First-principles data

With MACE-MPA-0 (machine-learned potential), we obtain for WTiC2 (space group P31m) a C44 of 65.75 GPa, a ν_H of 0.408, an isotropic aggregate V_P of 6.045 km s⁻¹, a v_t (polycrystal) of 2.384 km s⁻¹ and a Debye characteristic temperature from elastic data of 357.4 K. Calculations on FrCuAs(110) (space group C2/m) (11.9 Å thick) with r2SCAN yield a valence band maximum below the vacuum level of 3.79 eV. With MGGAC, we obtain for a slab cut parallel to the (110) plane of YAuCuIn (~10 Å thick, outermost Au replaced by Pt) a work function φ of 3.85 eV. Calculations on Au6AgSn8(10-11) (space group R-3) (13.1 Å thick) with rev-vdW-DF2 (remark: doubtful) yield an average DOS within approximately ±0.2 eV of the Fermi level of 0.386 states/eV per atom. With r2SCAN-L, we obtain for Cd substituting for Lu (site 1 of 2) in LuBi3O6 (space group R-3) (1 in 4) a total magnetization of the cell of 1 Bohr magnetons and a highest spin magnetic moment among all atomic sites of 0.044 Bohr magnetons. Calculations on CrRu2Pt3 (space group Amm2) with PET-OMat-S (machine-learned potential) yield a v_t (polycrystal) of 2.488 km s⁻¹ and a Debye characteristic temperature from elastic data of 341.9 K. With HSE06, we obtain for the (11-20) surface of Cs4HgP2 (space group R-3m) (15.3 Å film) a surface energy γ of 0.21 J m⁻². Calculations on the (001) surface of RuNiSi (space group Pnma) (10.4 Å film) with HSE06 yield an average DOS within approximately ±0.2 eV of the Fermi level of 0.454 states/eV per atom. With PET-OMat-S (machine-learned potential), we obtain for Pd substituting for Si (9-fold site) in Ta5Si3 (space group Fmmm) (1 in 12) a substitutional energy of 1.57 eV. With HSE06, we obtain for CaFe2SiP (space group I4mm) a calculated bandgap energy of 0.00 eV. Experiment gives Ag2ZnGeS4 (tetragonal, I-42m) a band gap of 2.5 eV. With PBEsol, we obtain for Ag2ZnGeS4 (space group Pmn21) a calculated lowest direct band-gap energy E_dir of 0.631 eV. Calculations on a neutral Au-on-Ag antisite in Au6Ag2Ge (space group Cmmm) (27-atom cell) with optB88-vdW (remark: doubtful: the cells may differ in a second way, such as a distortion that only some of them made, so their differences needn't come from the stated change) yield an average DOS within approximately ±0.4 eV of the Fermi level of 0.302 states/eV per atom. With r2SCAN, we obtain for Pb substituting for Al in Ce3AlC (space group R-3m) (1 in 7) (remark: doubtful: it includes the strain energy of another functional's geometry) a substitutional energy of -1.29 eV. With PBEsol, we obtain for MgNi4P2(11-20) (space group R-3m) (7.5 Å thick) a surface energy γ of 1.59 J m⁻². Calculations on Ti2Pt3Zn2(0001) (space group R-3m) (13.2 Å thick) with r2SCAN+SOC yield a surface energy γ of 0.97 J m⁻². With r2SCAN, we obtain for Na_{Ti} (6-fold site) in ε-TiO (1 out of 18) an average DOS within approximately ±0.4 eV of the Fermi level of 0.219 states/eV per atom.